When Na2LiPSe4 (space group #82) is calculated with r2SCAN, the hole conductivity effective mass (directional harmonic mean) is 0.954 m_e.